{"compound": "CH₂NCH* on Al-terminated Ni₂Al₃(101̄1)", "method": "rev-vdW-DF2", "Bader net charge Q_ads [e]": -1.68, "adsorption-induced work function change at a coverage of one adsorbate per 1.21 nm² [eV]": 0.00, "ω_max of the adsorbate (harmonic) [cm^-1]": 3003}
{"compound": "RuF₅ on the Al-terminated (100) surface of RuAl precovered with 22.3 Ru/nm²", "system": "A = 1.07 nm²", "method": "rev-vdW-DF2", "remark": "the layer rearranges into a lower form than its reference; an adsorbed state may be short-lived; it may split as it lands; the layer has a lower arrangement that the search missed; the layer is metastable", "Bader net charge Q_ads [e]": -1.45, "change in work function due to adsorption [eV]": 1.28, "ω_max of the adsorbate (harmonic) [cm^-1]": 606}
{"compound": "Hf(NH₃)I₂ adsorbed on HfN(100) exposing both Hf and N atoms", "method": "rev-vdW-DF2", "Bader net charge Q_ads [e]": -0.25, "adsorption-induced work function change at a coverage of one adsorbate per 1.03 nm² [eV]": -0.19, "ω_max of the adsorbate (harmonic) [cm^-1]": 3440}
{"compound": "NiCl2 adsorbed on Ni/Si-terminated NiSi(111) precovered with 2.6 H per nm²", "system": "1.16 nm² cell", "method": "rev-vdW-DF2", "remark": "the layer rearranges into a higher form than its reference, and a lower one may exist; it may split as it lands", "Bader net charge Q_ads [e]": -1.05, "change in work function due to adsorption [eV]": 0.21, "ω_max of the adsorbate (harmonic) [cm^-1]": 291}
{"compound": "MoO₂I₂ adsorbed on the Mo(110) surface precovered with 14.3 × 10^14 Al atoms/cm²", "system": "A = 1.12 nm²", "method": "rev-vdW-DF2", "remark": "it may split as it lands", "Bader net charge Q_ads [e]": -4.09, "change in work function due to adsorption [eV]": 0.00, "ω_max of the adsorbate (harmonic) [cm^-1]": 542}
{"compound": "cyclic adsorbate CH(SiI₂)CHCHCHCH on the Si termination of HfSi(210) (lattice constants a > c > b)", "method": "rev-vdW-DF2", "Bader net charge Q_ads [e]": -0.83, "adsorption-induced work function change at a coverage of one adsorbate per 1.07 nm² [eV]": -0.14, "ω_max of the adsorbate (harmonic) [cm^-1]": 3136}
{"compound": "H2O adsorbed on Rh(211) precovered with 1.7 hfac per nm²", "system": "1.78 nm² cell, hfac: hexafluoroacetylacetonate", "method": "rev-vdW-DF2", "remark": "the layer rearranges into a lower form than its reference; the search may have missed a lower arrangement of the layer", "Bader net charge Q_ads [e]": 0.11, "change in work function due to adsorption [eV]": -0.17, "ω_max of the adsorbate (harmonic) [cm^-1]": 3610}
{"compound": "CHCHCH* on Si-terminated Mo₅Si₃(110)", "method": "rev-vdW-DF2", "Bader net charge Q_ads [e]": -1.66, "adsorption-induced work function change at a coverage of one adsorbate per 1.01 nm² [eV]": -0.41, "ω_max of the adsorbate (harmonic) [cm^-1]": 3058}
{"compound": "RuCp2 adsorbed on AlN(10-10), with one OH on each top Al and one H on each top N", "system": "intact molecule, surface coverage 1.08 nm^-2", "method": "r2SCAN+rVV10", "remark": "the surface is metastable, as it has a lower form", "sum of the net atomic Bader charges over the adsorbate [e]": 0.01, "vacuum level shift ΔE_vac due to adsorption [eV]": -0.30}
{"compound": "AlClF adsorbed on Al-terminated D023-ZrAl3(110)", "method": "rev-vdW-DF2", "Bader net charge Q_ads [e]": -0.71, "adsorption-induced work function change at a coverage of one adsorbate per 1.47 nm² [eV]": 0.39, "ω_max of the adsorbate (harmonic) [cm^-1]": 510}
{"compound": "Cu(cyclo[CCH2CH2CHCHCH2CH2CH])(hfac) adsorbed on Al/Cu-terminated θ-CuAl2(101)", "system": "hfac: hexafluoroacetylacetonate", "method": "rev-vdW-DF2", "Bader net charge Q_ads [e]": -2.43, "adsorption-induced work function change at a coverage of one adsorbate per 1.88 nm² [eV]": -0.30, "ω_max of the adsorbate (harmonic) [cm^-1]": 3090}
{"compound": "CHF₃ on the bare GaN(101̄0) surface", "system": "intact molecule, surface coverage 1.01 nm^-2", "method": "r2SCAN+rVV10", "sum of the net atomic Bader charges over the adsorbate [e]": -0.03, "vacuum level shift ΔE_vac due to adsorption [eV]": -0.10}